Simulation summary

| formula | space group | method | remark | highest zone-center phonon frequency [cm-1] |
|---|---|---|---|---|
| D019 Co3Mo | - | DFT (r2SCAN) | without LO-TO splitting | 294 |
| AlNiPSe | R3m | hybrid DFT (HSE06) | doubtful: it relaxed to a cell whose proportions differ from the given one's by over 8%; without LO-TO splitting | 431 |